DFT results

| crystal | symmetry | functional | density of states at the Fermi energy [per eV per atom] |
|---|---|---|---|
| CaCoTa2N4 | Cmcm | r²SCAN | 0.055 |
| Cr4GeAsN2 | P-6m2 | r²SCAN | 0.15 |
| CaPtZnGa2 | Imm2 | r²SCAN | 0.44 |
| Sc6SbTe2 | Pnma | r²SCAN | 0.70 |
| Mn2Ni3Pt2 | C2/m | r²SCAN | 0.73 |
| Ta4NiPt | P4/mcc | r²SCAN | 0.72 |
| Tb3Co2Ge4 | C2/m | r²SCAN | 0.46 |
| Ba2RhGa7 | P-4m2 | r²SCAN | 0.32 |
| Sc5PTe5 | C2/m | r2SCAN+rVV10 | 0.45 |
| Hf4SbAs2P | P-6m2 | r²SCAN | 0.24 |
| Sm2Pd2Cd | P4/mbm | r²SCAN | 0.64 |
| Fe2CoPt | P4/mmm | r²SCAN | 0.46 |